Relaxed structures from a DFT study of Os on Ti's site in TiO2 (P42/mnm)

They can include metastable forms and reference structures, such as a clean host or a free molecule. Learned potentials proposed many of the starting structures, and made any amorphous part.

A periodic cell (O96OsTi47, charge -2), relaxed in HSE06:
144
Lattice="0 9.1924 8.8595 9.1924 0 -8.8595 0 9.1924 -8.8595" pbc="T T T"
Ti 9.182 9.185 -14.999
O 7.785 7.783 -14.788
O 8.311 5.501 -13.294
Ti 6.941 6.911 -13.345
O 5.492 8.307 -13.298
O 8.281 10.093 -13.292
Ti 6.874 11.414 -13.294
O 7.791 7.789 -11.818
Ti 4.527 9.119 -11.821
O 6.003 10.602 -11.807
O 7.788 12.39 -11.803
Ti 9.138 13.76 -11.822
Ti 6.917 6.906 -10.368
Ti 6.921 11.418 -10.35
O 8.3 5.5 -10.339
O 5.496 8.299 -10.339
O 3.711 10.079 -10.333
O 8.294 10.086 -10.339
O 5.49 12.892 -10.334
O 8.313 14.684 -10.331
O 7.761 3.217 -8.869
O 6.004 6.007 -8.861
O 3.218 7.766 -8.872
O 7.787 7.787 -8.863
Ti 4.617 9.202 -8.875
O 6 10.591 -8.858
O 3.202 12.394 -8.856
O 7.794 12.384 -8.857
Ti 4.631 13.733 -8.853
Ti 9.164 13.763 -8.86
Os 0 9.192 -8.763
O 7.757 16.954 -8.82
Ti 6.836 2.322 -7.415
O 5.469 3.721 -7.381
O 3.718 5.469 -7.376
O 8.294 5.494 -7.385
Ti 2.368 6.883 -7.419
Ti 6.843 6.857 -7.412
O 5.495 8.298 -7.383
O 3.703 10.07 -7.382
O 8.292 10.088 -7.375
Ti 2.247 11.449 -7.361
Ti 6.97 11.44 -7.368
O 5.484 12.902 -7.38
O 8.308 14.669 -7.381
Ti 6.845 16.041 -7.427
O 8.176 1.009 -7.336
O 1.008 8.178 -7.334
O 5.956 1.427 -5.885
O 3.185 3.186 -5.9
O 7.76 3.23 -5.884
Ti 9.125 4.531 -5.915
Ti 4.543 4.58 -5.888
O 1.431 5.96 -5.882
O 6.007 6.01 -5.9
O 3.233 7.766 -5.884
O 7.789 7.789 -5.899
Ti 4.603 9.214 -5.916
O 1.401 10.596 -5.927
O 5.998 10.597 -5.907
O 3.189 12.388 -5.898
O 7.783 12.38 -5.907
Ti 4.551 13.809 -5.943
O 5.995 15.19 -5.882
Ti 9.14 9.197 -5.84
Ti 6.897 6.912 -4.455
Ti 2.336 2.304 -4.373
O 5.485 3.708 -4.423
O 3.715 5.488 -4.424
O 8.3 5.497 -4.419
Ti 2.307 6.955 -4.434
O 0.91 8.289 -4.437
O 5.503 8.308 -4.421
O 3.7 10.084 -4.437
O 8.309 10.085 -4.424
Ti 2.323 11.526 -4.409
Ti 6.863 11.586 -4.447
O 0.883 12.89 -4.436
O 5.492 12.897 -4.428
O 3.692 14.683 -4.431
Ti 0.029 9.208 -3.071
O 3.194 3.191 -2.966
Ti 0.046 4.615 -2.963
Ti 4.67 4.623 -2.964
O 6.006 6.003 -2.95
Ti 4.66 9.255 -2.96
O 1.401 10.596 -2.961
O 5.984 10.606 -2.964
O 3.18 12.378 -2.962
O 7.78 12.401 -2.963
O 1.408 15.181 -2.966
O 6.002 15.201 -2.958
O 3.204 16.975 -2.963
O 1.408 5.994 -2.948
O 3.195 7.78 -2.948
O 7.789 7.794 -2.937
Ti 4.613 13.863 -2.946
O 0.889 3.714 -1.474
O 3.703 5.494 -1.478
Ti 2.377 6.868 -1.496
Ti 6.936 6.953 -1.484
O 0.894 8.3 -1.479
O 5.494 8.318 -1.474
O 3.693 10.084 -1.48
O 8.262 10.127 -1.495
Ti 2.281 11.508 -1.464
Ti 6.949 11.513 -1.475
O 0.89 12.884 -1.479
O 5.478 12.909 -1.487
O 3.711 14.673 -1.488
Ti 2.234 16.078 -1.47
O 0.924 17.45 -1.499
Ti 2.325 2.325 -1.425
Ti 0.025 9.119 -0.061
O 1.432 1.433 -0.013
Ti 0.024 4.647 -0.004
O 1.401 5.994 0.002
O 5.994 5.992 -0.006
O 3.194 7.789 -0.002
Ti 4.577 9.217 -0.013
O 1.401 10.597 0
O 5.967 10.621 -0.011
O 3.19 12.382 -0.012
Ti 4.572 13.729 -0.02
O 1.429 15.166 -0.006
O 0.872 3.701 1.477
O 3.704 5.491 1.48
Ti 2.261 6.937 1.482
O 0.896 8.291 1.462
O 5.473 8.304 1.48
O 3.691 10.086 1.474
Ti 2.244 11.432 1.514
O 0.895 12.887 1.477
O 1.402 6.008 2.949
O 3.185 7.792 2.95
Ti 4.592 9.16 2.946
O 1.401 10.591 2.946
Ti 0.073 13.843 2.946
Ti 2.228 6.864 4.411
O 0.89 8.296 4.434
O 3.688 10.077 4.439
O 0.887 12.887 4.44
O 1.407 10.598 5.919
Ti 0.025 9.24 5.986

A periodic cell (O96OsTi47, charge -1, net moment 1 μB), relaxed in HSE06:
144
Lattice="0 9.1924 8.8595 9.1924 0 -8.8595 0 9.1924 -8.8595" pbc="T T T"
O 7.793 7.786 -14.779
O 8.304 5.495 -13.292
Ti 6.9 6.917 -13.268
O 5.499 8.305 -13.297
O 8.292 10.09 -13.289
Ti 9.127 9.211 -11.868
O 7.787 7.791 -11.818
Ti 4.53 9.169 -11.807
O 5.999 10.605 -11.811
O 7.782 12.388 -11.807
Ti 9.184 13.835 -11.807
Ti 6.94 11.481 -10.372
O 8.297 5.496 -10.336
Ti 6.843 6.849 -10.322
O 5.491 8.299 -10.333
O 3.704 10.076 -10.335
O 8.294 10.088 -10.342
O 5.486 12.899 -10.331
O 8.307 14.677 -10.336
O 7.768 3.207 -8.857
O 6.002 6.003 -8.86
O 3.204 7.773 -8.858
O 7.787 7.786 -8.855
Ti 4.621 9.204 -8.873
O 1.414 10.609 -8.854
O 5.999 10.591 -8.856
O 3.193 12.386 -8.857
O 7.794 12.387 -8.861
Ti 4.628 13.742 -8.871
Ti 9.162 13.75 -8.87
O 6.002 15.193 -8.858
Ti 6.857 2.304 -7.411
O 5.477 3.716 -7.378
O 3.708 5.483 -7.378
O 8.3 5.497 -7.382
Ti 2.282 6.834 -7.384
Ti 6.922 6.911 -7.368
O 5.493 8.297 -7.38
O 3.706 10.084 -7.384
O 8.296 10.086 -7.385
Ti 6.923 11.4 -7.384
Ti 2.362 11.491 -7.399
O 5.489 12.895 -7.386
O 8.306 14.683 -7.385
Ti 6.957 16.073 -7.366
O 8.23 0.96 -7.318
O 0.938 8.25 -7.346
Ti 0.007 9.235 -6.022
O 5.972 1.421 -5.892
O 3.184 3.185 -5.9
O 7.771 3.219 -5.894
Ti 9.144 4.52 -5.915
Ti 4.635 4.658 -5.883
O 1.413 5.988 -5.896
O 6.002 6.006 -5.902
O 3.205 7.782 -5.896
O 7.789 7.787 -5.904
Ti 4.562 9.123 -5.904
O 1.406 10.594 -5.918
O 6.008 10.6 -5.909
O 3.187 12.382 -5.9
O 7.793 12.385 -5.91
Ti 4.673 13.786 -5.903
O 6.004 15.194 -5.906
Ti 2.279 11.515 -4.459
Ti 2.344 2.308 -4.443
Ti 6.825 2.29 -4.427
O 0.888 3.703 -4.425
O 5.484 3.707 -4.429
O 3.706 5.49 -4.425
O 8.305 5.502 -4.423
Ti 2.226 6.941 -4.416
Ti 6.935 6.928 -4.399
O 0.894 8.3 -4.425
O 5.494 8.309 -4.426
O 3.698 10.081 -4.434
O 8.298 10.091 -4.435
Ti 6.938 11.427 -4.449
O 0.884 12.883 -4.437
O 5.487 12.902 -4.435
O 3.707 14.677 -4.433
O 3.19 3.192 -2.957
Ti 0.001 4.645 -2.961
O 1.4 6.004 -2.951
O 6.002 6.005 -2.96
Ti 4.618 9.272 -2.97
O 1.401 10.598 -2.951
O 5.983 10.612 -2.966
O 3.185 12.382 -2.96
O 7.778 12.406 -2.962
Ti 4.54 13.764 -2.985
O 1.418 15.164 -2.972
O 6.006 15.202 -2.957
O 3.221 16.966 -2.966
Ti 4.555 4.636 -2.943
O 3.186 7.791 -2.949
O 7.784 7.796 -2.943
Ti 2.241 2.307 -1.496
O 0.89 3.708 -1.474
O 3.706 5.493 -1.476
Ti 6.818 6.896 -1.453
Ti 2.329 6.976 -1.478
O 0.897 8.299 -1.467
O 5.487 8.307 -1.476
O 3.698 10.091 -1.478
O 8.238 10.147 -1.514
Ti 2.237 11.453 -1.491
Ti 6.917 11.596 -1.483
O 0.891 12.89 -1.476
O 5.479 12.904 -1.476
O 3.712 14.67 -1.482
O 0.964 17.415 -1.548
Ti 2.346 16.081 -1.439
Ti 0.057 4.655 0.013
O 1.405 5.999 0.003
O 3.197 7.792 -0.002
O 7.778 7.777 -0.01
Ti 0.02 9.128 0.015
Ti 4.611 9.224 0
Os 9.191 9.194 -0.01
O 1.406 10.6 -0.002
O 5.981 10.613 0.002
O 3.191 12.385 0.005
Ti 4.574 13.753 0.004
O 1.422 15.179 0.002
O 0.885 3.709 1.477
O 3.704 5.493 1.476
Ti 2.356 6.837 1.5
O 0.892 8.305 1.477
O 5.49 8.312 1.477
O 3.698 10.087 1.475
Ti 2.323 11.493 1.471
O 0.894 12.891 1.479
Ti 4.611 9.149 2.94
O 1.416 6.004 2.952
O 3.2 7.786 2.95
Ti 0.065 9.194 3.007
O 1.406 10.595 2.957
Ti 0.004 13.735 2.962
Ti 2.25 6.865 4.424
O 0.9 8.292 4.429
O 3.692 10.081 4.439
O 1.398 10.6 5.927
Ti 0.004 9.185 6.048

A periodic cell (O96OsTi47, net moment 2 μB), relaxed in HSE06:
144
Lattice="0 9.1924 8.8595 9.1924 0 -8.8595 0 9.1924 -8.8595" pbc="T T T"
O 7.786 7.789 -14.773
O 8.303 5.492 -13.292
Ti 6.852 6.937 -13.277
O 5.495 8.302 -13.291
O 8.295 10.088 -13.278
Ti 6.916 11.473 -13.282
O 7.786 7.789 -11.815
Ti 4.609 9.243 -11.812
Ti 9.147 9.17 -11.823
O 5.996 10.598 -11.811
O 7.78 12.383 -11.809
O 8.297 5.489 -10.338
Ti 6.868 6.839 -10.34
O 5.49 8.298 -10.333
O 3.702 10.085 -10.338
O 8.299 10.084 -10.333
Ti 6.912 11.562 -10.345
O 5.49 12.896 -10.332
O 8.305 14.687 -10.338
O 7.783 3.194 -8.861
O 6.003 5.998 -8.861
O 3.197 7.781 -8.861
O 7.788 7.783 -8.855
Ti 4.645 9.168 -8.856
Ti 9.166 9.215 -8.858
O 5.997 10.594 -8.855
O 3.182 12.372 -8.857
O 7.79 12.388 -8.865
O 7.815 17.004 -8.853
Ti 6.811 2.268 -7.394
O 5.485 3.708 -7.381
O 3.71 5.483 -7.384
O 8.297 5.489 -7.379
Ti 2.272 6.804 -7.39
Ti 6.948 6.903 -7.394
O 5.489 8.296 -7.384
O 3.699 10.08 -7.38
O 8.3 10.086 -7.389
Ti 6.854 11.437 -7.375
Ti 2.357 11.509 -7.358
O 5.489 12.896 -7.386
O 8.3 14.683 -7.381
Ti 6.908 16.091 -7.363
O 8.267 0.929 -7.33
O 0.931 8.265 -7.329
Ti 0.012 9.198 -5.963
O 5.989 1.412 -5.899
O 3.185 3.188 -5.904
O 7.78 3.203 -5.894
Ti 4.652 4.636 -5.875
Ti 9.122 4.558 -5.902
O 1.412 5.989 -5.899
O 6.002 6.002 -5.9
O 3.203 7.779 -5.894
O 7.787 7.787 -5.907
Ti 4.53 9.146 -5.905
O 1.405 10.598 -5.907
O 6.005 10.601 -5.91
O 3.189 12.379 -5.912
O 7.789 12.386 -5.908
Ti 4.635 13.783 -5.908
Ti 9.136 13.786 -5.908
O 6.004 15.198 -5.912
O 5.485 3.708 -4.423
O 3.708 5.485 -4.422
O 8.306 5.495 -4.429
Ti 2.269 6.924 -4.42
Ti 6.898 6.947 -4.437
O 0.893 8.296 -4.419
O 5.497 8.303 -4.428
O 3.699 10.079 -4.431
O 8.3 10.087 -4.44
Ti 6.942 11.448 -4.439
Ti 2.247 11.488 -4.42
O 0.89 12.888 -4.431
O 5.485 12.901 -4.437
O 3.707 14.679 -4.435
Ti 4.565 4.596 -2.954
Ti 0.006 4.65 -2.952
O 1.403 5.999 -2.952
O 7.788 7.787 -2.952
Ti 4.636 9.265 -2.957
O 1.405 10.599 -2.952
O 5.991 10.605 -2.966
O 3.191 12.383 -2.96
O 7.781 12.395 -2.961
Ti 4.554 13.734 -2.981
Ti 0.049 13.858 -2.954
O 1.415 15.181 -2.965
O 6.006 15.199 -2.956
O 3.205 16.972 -2.96
O 3.187 3.19 -2.948
O 6.005 6.006 -2.947
O 3.188 7.783 -2.95
Ti 9.19 9.181 -2.896
Ti 2.307 2.275 -1.494
O 0.892 3.702 -1.474
O 3.705 5.487 -1.471
Ti 6.872 6.839 -1.5
Ti 2.311 6.969 -1.483
O 0.894 8.299 -1.476
O 5.495 8.304 -1.475
O 3.704 10.088 -1.48
O 8.264 10.118 -1.531
Ti 2.282 11.438 -1.462
Ti 6.921 11.574 -1.469
O 0.896 12.896 -1.476
O 5.484 12.9 -1.479
O 3.71 14.675 -1.477
Ti 2.384 16.112 -1.465
O 0.929 17.453 -1.529
Os 0.001 0 0
O 1.382 1.377 -0.007
Ti 0.053 4.566 0.003
Ti 4.577 4.617 0.001
O 1.402 5.997 0.005
O 6.013 6.011 -0.003
O 3.195 7.791 -0.005
Ti 4.615 9.141 -0.004
O 1.409 10.598 -0.004
O 5.999 10.603 0.001
O 3.195 12.383 0.001
Ti 0.014 13.742 -0.005
Ti 4.591 13.79 0.002
O 1.413 15.189 0.001
O 0.889 3.697 1.475
O 3.704 5.488 1.469
Ti 2.248 6.851 1.485
O 0.895 8.299 1.478
O 5.491 8.3 1.473
O 3.703 10.087 1.479
Ti 2.34 11.526 1.484
O 0.895 12.895 1.473
O 1.413 6.001 2.949
O 3.196 7.787 2.952
Ti 0.06 9.197 2.969
Ti 4.538 9.198 2.95
O 1.405 10.599 2.955
Ti 2.309 6.896 4.422
O 0.899 8.298 4.418
O 3.701 10.081 4.432
Ti 2.255 11.532 4.42
O 0.892 12.891 4.433
O 1.405 10.597 5.913

A periodic cell (O96OsTi47, charge +1, net moment 3 μB), relaxed in HSE06:
144
Lattice="0 9.1924 8.8595 9.1924 0 -8.8595 0 9.1924 -8.8595" pbc="T T T"
O 7.792 7.793 -14.767
O 8.299 5.491 -13.292
Ti 6.95 6.898 -13.275
O 5.49 8.3 -13.288
O 8.302 10.085 -13.288
O 7.793 7.789 -11.816
Ti 4.645 9.155 -11.808
Ti 9.175 9.18 -11.773
O 6.004 10.599 -11.817
O 7.788 12.384 -11.809
O 8.299 5.49 -10.333
Ti 6.852 6.829 -10.34
O 5.491 8.299 -10.339
O 3.706 10.09 -10.331
O 8.302 10.084 -10.336
Ti 6.94 11.553 -10.336
O 5.489 12.899 -10.332
O 8.302 14.686 -10.333
O 7.785 3.191 -8.86
O 6 6.002 -8.859
O 3.192 7.785 -8.86
O 7.789 7.792 -8.855
Ti 9.152 9.148 -8.857
Ti 4.597 9.261 -8.857
O 6.003 10.599 -8.855
O 3.187 12.381 -8.855
O 7.789 12.385 -8.861
Ti 4.548 13.736 -8.861
Ti 9.178 13.854 -8.861
O 8.297 0.896 -7.387
Ti 6.857 2.301 -7.385
O 5.488 3.706 -7.383
O 3.706 5.488 -7.382
O 8.3 5.489 -7.384
Ti 2.301 6.853 -7.386
Ti 6.87 6.932 -7.385
O 0.895 8.297 -7.387
O 5.491 8.298 -7.381
O 3.704 10.086 -7.385
O 8.303 10.086 -7.383
Ti 6.87 11.48 -7.378
O 5.488 12.898 -7.384
O 8.301 14.682 -7.384
Ti 6.845 16.113 -7.371
Ti 2.287 11.534 -7.345
O 6.007 1.41 -5.905
O 3.192 3.192 -5.904
O 7.788 3.192 -5.909
Ti 9.134 4.548 -5.906
Ti 4.641 4.641 -5.899
O 1.41 6.007 -5.906
O 6.001 6.001 -5.906
O 3.192 7.788 -5.909
O 7.789 7.788 -5.907
Ti 4.543 9.137 -5.904
O 1.404 10.596 -5.912
O 6.007 10.604 -5.906
O 3.188 12.382 -5.909
O 7.789 12.386 -5.909
Ti 9.137 13.75 -5.903
Ti 4.629 13.819 -5.909
O 6.001 15.196 -5.911
Ti 0.007 9.2 -5.833
Ti 2.365 2.307 -4.452
O 3.703 0.896 -4.433
Ti 6.841 2.266 -4.425
O 0.893 3.704 -4.428
O 5.489 3.706 -4.427
O 3.708 5.489 -4.426
O 8.301 5.493 -4.433
Ti 2.263 6.845 -4.424
Ti 6.977 6.913 -4.439
O 0.893 8.301 -4.43
O 5.491 8.301 -4.429
O 3.7 10.085 -4.433
O 8.304 10.086 -4.429
Ti 2.34 11.463 -4.42
Ti 6.844 11.46 -4.426
O 0.891 12.894 -4.429
O 5.489 12.898 -4.434
O 3.706 14.68 -4.432
Ti 2.265 16.038 -4.425
O 3.193 3.188 -2.951
Ti 0.045 4.564 -2.951
Ti 4.61 4.614 -2.951
O 1.407 6.003 -2.957
O 7.795 7.791 -2.956
Ti 9.188 9.191 -3.026
O 1.407 10.595 -2.952
O 6.004 10.599 -2.959
O 3.198 12.386 -2.961
O 7.789 12.383 -2.95
Ti 0.054 13.758 -2.954
Ti 4.561 13.758 -2.962
O 1.408 15.195 -2.958
O 6.007 15.194 -2.954
O 3.192 16.981 -2.95
O 6.004 6 -2.948
O 3.193 7.787 -2.95
Ti 4.649 9.167 -2.949
Ti 2.287 2.274 -1.521
O 0.899 3.706 -1.478
O 3.707 5.489 -1.475
Ti 6.854 6.849 -1.483
Ti 2.361 6.942 -1.476
O 0.892 8.302 -1.475
O 5.494 8.302 -1.48
O 3.705 10.089 -1.475
O 8.298 10.089 -1.473
Ti 2.258 11.442 -1.466
Ti 6.929 11.565 -1.469
O 0.897 12.897 -1.481
O 5.488 12.9 -1.476
O 3.708 14.681 -1.478
Ti 2.37 16.121 -1.469
O 0.897 17.49 -1.471
O 1.383 1.385 -0.003
Ti 0.012 4.661 0.005
O 1.406 6.004 0.004
O 6.016 6.019 -0.001
O 3.192 7.789 -0.002
O 7.808 7.811 0.003
Os 9.191 9.19 0.001
Ti 4.588 9.256 0.005
O 1.408 10.605 -0.001
O 6.001 10.603 0.003
O 3.194 12.39 0.001
Ti 4.571 13.76 -0.002
O 1.409 15.194 0.003
O 0.895 3.703 1.476
O 3.705 5.489 1.476
Ti 2.296 6.867 1.483
O 0.894 8.304 1.476
O 5.49 8.3 1.478
O 3.706 10.087 1.476
Ti 2.268 11.546 1.467
O 0.897 12.897 1.479
Ti 0.046 9.236 2.915
O 1.412 6.007 2.953
O 3.193 7.789 2.951
Ti 4.54 9.156 2.956
O 1.405 10.599 2.953
O 0.894 8.303 4.429
O 1.406 10.594 5.917

A periodic cell (O96OsTi47, charge +2, net moment 2 μB), relaxed in HSE06:
144
Lattice="0 9.1924 8.8595 9.1924 0 -8.8595 0 9.1924 -8.8595" pbc="T T T"
O 7.795 7.789 -14.773
Ti 9.129 9.204 -14.665
Ti 6.869 6.981 -13.265
O 5.493 8.3 -13.287
O 8.291 10.087 -13.288
Ti 9.143 4.636 -11.801
O 7.786 7.794 -11.812
Ti 4.523 9.185 -11.815
O 5.996 10.605 -11.813
O 7.782 12.385 -11.81
O 8.301 5.491 -10.339
Ti 6.892 6.956 -10.319
O 5.494 8.302 -10.337
O 3.692 10.084 -10.335
O 8.307 10.087 -10.335
Ti 6.89 11.547 -10.338
O 5.48 12.898 -10.333
O 8.297 14.684 -10.334
O 7.777 3.196 -8.855
Ti 4.634 4.638 -8.859
O 5.999 5.998 -8.86
O 3.195 7.777 -8.864
O 7.784 7.783 -8.86
Ti 4.647 9.247 -8.858
O 6 10.599 -8.858
O 7.783 12.38 -8.855
O 0.884 8.332 -7.465
O 8.284 0.894 -7.387
Ti 6.895 2.349 -7.385
O 5.484 3.71 -7.382
O 3.71 5.491 -7.383
O 8.302 5.495 -7.382
Ti 2.403 6.871 -7.379
Ti 6.967 6.876 -7.4
O 5.49 8.303 -7.381
O 3.694 10.085 -7.39
O 8.305 10.087 -7.382
Ti 6.924 11.529 -7.384
O 5.486 12.892 -7.385
O 8.294 14.692 -7.389
Ti 2.306 11.436 -7.335
Ti 6.793 16.033 -7.334
O 5.995 1.411 -5.902
O 3.182 3.191 -5.901
O 7.783 3.191 -5.911
Ti 4.656 4.628 -5.878
O 1.395 6.025 -5.918
O 6.002 5.996 -5.902
O 3.181 7.79 -5.916
O 7.793 7.787 -5.907
Ti 4.643 9.145 -5.911
O 1.4 10.576 -5.919
O 6.004 10.594 -5.901
O 3.187 12.371 -5.915
O 7.787 12.387 -5.912
Ti 4.59 13.722 -5.908
Ti 9.128 13.793 -5.902
O 5.993 15.195 -5.907
Ti 6.979 6.871 -4.456
Ti 6.805 2.263 -4.418
O 5.476 3.705 -4.423
O 3.699 5.484 -4.427
O 8.3 5.494 -4.432
Ti 2.221 6.863 -4.445
O 0.881 8.305 -4.433
O 5.487 8.295 -4.432
O 3.703 10.084 -4.423
O 8.304 10.074 -4.427
Ti 2.346 11.428 -4.396
Ti 6.863 11.414 -4.407
O 0.886 12.885 -4.432
O 5.483 12.892 -4.432
O 3.704 14.669 -4.436
O 8.295 14.68 -4.428
Ti 2.262 15.997 -4.435
Ti 4.529 4.592 -2.953
O 1.4 6.004 -2.959
O 6.001 5.994 -2.953
Ti 4.588 9.127 -2.951
O 1.404 10.592 -2.953
O 3.19 12.376 -2.959
Ti 4.631 13.85 -2.983
O 1.409 15.188 -2.958
O 5.995 15.195 -2.959
O 3.19 16.975 -2.95
O 3.179 3.187 -2.945
O 3.193 7.787 -2.949
O 7.788 7.796 -2.946
Ti 0.022 9.222 -2.891
O 6.025 10.588 -2.941
O 7.79 12.373 -2.944
Ti 0.015 13.727 -2.94
Ti 2.259 2.291 -1.528
O 0.892 3.694 -1.47
O 3.699 5.486 -1.474
Ti 6.836 6.797 -1.526
Ti 2.329 6.919 -1.467
O 0.894 8.306 -1.477
O 5.498 8.294 -1.47
O 3.71 10.092 -1.479
Ti 2.37 11.504 -1.477
Ti 6.862 11.593 -1.474
O 0.897 12.9 -1.477
O 5.49 12.903 -1.476
O 3.71 14.677 -1.477
Ti 2.344 16.084 -1.468
O 0.893 17.476 -1.473
O 8.331 10.077 -1.393
O 1.354 1.354 0
O 3.176 3.177 0
Ti 4.514 4.516 0
Ti 0.068 4.628 0.001
O 1.407 6 -0.004
O 6.023 6.024 0
O 3.187 7.784 -0.005
O 7.849 7.849 0
Ti 4.656 9.236 0.003
Os 9.159 9.16 0
Ti 0.063 9.257 -0.001
O 1.407 10.6 0
O 5.999 10.604 -0.002
O 3.197 12.391 -0.001
Ti 0.042 13.851 0.001
O 1.41 15.192 0
O 0.891 3.694 1.474
O 3.705 5.48 1.474
Ti 2.357 6.896 1.485
O 0.893 8.307 1.476
O 5.491 8.299 1.473
O 3.707 10.091 1.476
Ti 2.305 11.566 1.474
O 0.9 12.904 1.477
O 3.192 7.783 2.949
Ti 0.028 9.214 2.889
Ti 4.534 9.217 2.945
Ti 0 4.524 2.961
O 1.412 5.996 2.953
O 1.398 10.597 2.952
O 0.894 8.291 4.429
O 3.692 10.079 4.431
Ti 2.234 11.541 4.392
O 0.891 12.896 4.422
Ti 0.011 9.128 5.805
O 1.383 10.593 5.919

A periodic cell (O96OsTi47, charge +3, net moment 1 μB), relaxed in HSE06:
144
Lattice="0 9.1924 8.8595 9.1924 0 -8.8595 0 9.1924 -8.8595" pbc="T T T"
O 7.797 7.807 -14.787
O 8.298 5.491 -13.289
O 5.491 8.301 -13.283
O 8.302 10.084 -13.289
Ti 6.86 6.975 -13.231
Ti 9.124 4.618 -11.8
O 7.788 7.797 -11.809
Ti 4.539 9.196 -11.811
O 5.997 10.603 -11.815
O 7.785 12.385 -11.809
Ti 9.178 9.18 -11.739
O 8.297 5.484 -10.338
Ti 6.813 6.893 -10.332
O 5.484 8.296 -10.338
O 3.688 10.093 -10.332
O 8.301 10.082 -10.334
Ti 6.905 11.533 -10.332
O 5.487 12.905 -10.334
O 8.299 14.701 -10.326
O 7.779 3.192 -8.859
O 5.993 5.994 -8.86
O 3.191 7.78 -8.861
O 7.785 7.787 -8.86
Ti 9.129 9.13 -8.861
O 6.001 10.602 -8.862
O 7.78 12.384 -8.859
Ti 4.635 9.259 -8.848
O 8.316 0.88 -7.447
Ti 6.868 2.395 -7.383
O 5.484 3.71 -7.383
O 3.71 5.485 -7.383
O 8.295 5.486 -7.383
Ti 6.896 6.812 -7.39
Ti 2.395 6.869 -7.38
O 0.878 8.317 -7.447
O 5.484 8.3 -7.383
O 3.693 10.093 -7.392
O 8.301 10.082 -7.385
Ti 6.915 11.542 -7.38
O 5.488 12.907 -7.385
O 8.298 14.705 -7.39
Ti 2.392 11.553 -7.315
Ti 6.849 16.077 -7.296
Ti 9.179 9.18 -5.982
O 6.011 1.406 -5.91
O 3.189 3.196 -5.897
O 7.794 3.179 -5.919
Ti 4.55 4.55 -5.864
O 1.402 6.014 -5.912
O 6.011 6.004 -5.901
O 3.181 7.791 -5.917
O 7.796 7.79 -5.911
Ti 4.625 9.13 -5.914
O 1.401 10.586 -5.924
O 6 10.601 -5.903
O 3.198 12.384 -5.904
O 7.783 12.391 -5.913
Ti 4.608 13.801 -5.914
Ti 9.136 13.799 -5.9
O 6.002 15.204 -5.912
Ti 0.011 9.204 -5.785
Ti 6.972 6.863 -4.491
Ti 6.831 2.244 -4.429
O 5.483 3.707 -4.424
O 3.708 5.486 -4.424
O 8.299 5.492 -4.438
Ti 2.242 6.833 -4.429
O 0.889 8.302 -4.429
O 5.491 8.299 -4.431
O 3.693 10.081 -4.422
O 8.3 10.083 -4.431
Ti 2.312 11.391 -4.392
Ti 6.831 11.436 -4.421
O 0.889 12.888 -4.428
O 5.484 12.902 -4.436
O 3.706 14.677 -4.436
Ti 2.242 16.024 -4.421
O 3.19 3.199 -2.957
O 1.407 6 -2.958
Ti 4.595 9.132 -2.953
O 3.195 12.383 -2.964
Ti 4.549 13.743 -2.997
O 6.002 15.205 -2.96
Ti 4.607 4.609 -2.948
O 6.01 6.003 -2.949
O 3.196 7.783 -2.948
O 7.806 7.799 -2.932
O 1.402 10.589 -2.949
O 6.013 10.596 -2.948
O 7.789 12.373 -2.944
Ti 0.016 13.712 -2.943
O 1.405 15.205 -2.95
O 3.176 16.987 -2.943
Ti 6.88 6.853 -1.567
Ti 2.361 2.391 -1.546
O 0.898 3.693 -1.469
O 3.713 5.49 -1.475
Ti 2.341 6.909 -1.469
O 0.888 8.302 -1.476
O 5.51 8.298 -1.471
O 3.704 10.088 -1.48
Ti 2.322 11.429 -1.451
Ti 6.86 11.583 -1.471
O 0.892 12.901 -1.479
O 5.484 12.903 -1.476
O 3.709 14.678 -1.476
Ti 2.388 16.053 -1.468
O 8.316 10.072 -1.412
O 0.878 17.51 -1.412
Os 0.01 0.011 -0.001
O 1.299 1.301 0.001
O 3.162 3.164 -0.001
Ti 0.069 4.634 -0.007
Ti 4.657 4.658 -0.001
O 1.408 6.002 -0.001
O 6.024 6.025 -0.001
O 3.19 7.782 -0.002
O 7.893 7.894 0
Ti 4.665 9.232 0.014
O 1.413 10.607 -0.001
O 5.999 10.607 -0.003
O 3.197 12.391 -0.001
Ti 4.568 13.761 0
Ti 0.035 13.86 -0.01
O 1.413 15.193 0
Ti 2.233 11.519 1.448
O 0.901 3.691 1.471
O 3.712 5.489 1.474
Ti 2.347 6.915 1.483
O 0.889 8.302 1.474
O 5.509 8.301 1.465
O 3.709 10.086 1.477
O 0.895 12.898 1.478
O 3.192 7.787 2.947
Ti 4.524 9.221 2.949
O 1.396 10.595 2.947
Ti 0.011 4.547 2.959
O 1.41 5.999 2.955
O 0.89 8.303 4.429
O 3.694 10.083 4.427
Ti 2.198 11.506 4.39
O 0.888 12.887 4.42
Ti 0.011 9.204 5.783
O 1.393 10.595 5.923
